RbCdZnSb2 in Cmme by r²SCAN+rVV10 → net magnetic moment μ 0.00 μB/atom
Cr3O4(OH)2 in C2/m by r²SCAN → net magnetic moment μ 0.73 μB/atom